Simulation summary

ordered RuAl$_{0.5}$Ga$_{1.5}$ [C2] by GGA-PBEsol (remark: doubtful: two programs disagree under PBEsol) -> excess enthalpy over a mechanical mixture of Fddd RuAl$_{2}$ and Fddd RuGa$_{2}$ -0.972 meV atom⁻¹